Within r²SCAN, a Sn_Al center (site 4 of 5) in InAl5P3As3 (P3m1) (doped with 20% tin) is found to have a DOS within ~0.4 eV of EF of 0.255 states/eV per atom.
Within GGA-PBEsol, a (100)-oriented Ti3Zn2Ga surface (Cmmm) (slab thickness = 4.0 Å) is found to have a surface energy σ of 1.89 J/m^2.
Within GGA-PBEsol, InTaO4 (Cmmm) is found to have an E_form of -2.37 eV atom⁻¹.
Within GGA-PBEsol, a (100)-oriented film of YFe4Ge2 (thickness ≈ 7 Å, Pb substituted for the outermost Ge) is found to have a work function Φ of 4.24 eV.